DFT-HSE06 run on A15 V3Pt in Pm-3n, Hf substituting for V, 1 in 24 finished: density of states within about 0.4 eV of the Fermi energy = 0.755 states/eV per atom
DFT-r2SCAN run on triclinic In4Al4S7I in P1, close pair finished: density of states within about 0.4 eV of the Fermi energy = 0.055 states/eV per atom